{"formula": "P63/mmc MoS2(0001) on R-3m GeSb2Te4(0001)", "xc": "r2SCAN+rVV10 with HSE06 band edges", "valence band offset E_v(film) − E_v(substrate) [eV]": -1.00, "conduction band offset E_c(film) − E_c(substrate) [eV]": 0.215}
{"formula": "Ta2V4O9", "sg": "P-3c1", "xc": "r²SCAN", "ρ [g/cm^3]": 7.17, "energy relative to the most stable decomposition products [meV atom⁻¹]": 6, "cohesive energy [eV/atom]": 6.71}
{"formula": "BiTeCl on CdPSe3", "xc": "HSE06 with r2SCAN's spin-orbit shift", "computed energy gap of the bottom layer [eV]": 2.37, "computed energy gap of the top layer [eV]": 1.54}
{"formula": "TaWCo6", "sg": "P-6m2", "case": "partner: Zn(0001)", "xc": "a learned potential, on a structure that it relaxed and DFT didn't", "ML force field W_adh for the interface with Zn(0001) (MLFF-optimised structure, not re-optimised by DFT) [J/m2]": 3.34}
{"formula": "CsMgNbO4", "sg": "F-43m", "xc": "r²SCAN", "lattice mismatch strain on 4H-SiC(0001) (best symmetry-preserving match) [%]": 0.4, "minimum matching area on 4H-SiC(0001) within 2% lattice mismatch [Å²]": 33, "in-plane strain for the best simple match to a 4H-SiC(0001) substrate without symmetry breaking [%]": 0.4, "strain ε of the best simple epitaxial fit to 4H-SiC(0001) [%]": 0.4}
{"formula": "ScB2 (10-11) [P6/mmm] on top of BN (110) [F-43m]", "xc": "r2SCAN+rVV10", "remark": "this method failed a lab check: work of separation", "ideal work of separation [J/m2]": 1.51}
{"formula": "Al2O3 (0001) [R-3c]/NaBiO3 (0001) [R-3] heterojunction", "xc": "r2SCAN+rVV10 with HSE06 band edges", "valence band offset E_v(film) − E_v(substrate) [eV]": 1.26, "conduction band offset E_c(film) − E_c(substrate) [eV]": 6.83}
{"formula": "TaC (100)/monolayer phosphorene", "xc": "r2SCAN+rVV10", "unrelaxed W_sep [J/m2]": 1.12, "interlayer spacing at the contact [angstrom]": 2.87, "WF of the contact [eV]": 3.66, "vacuum level shift on adding the 2D layer [eV]": 0.552}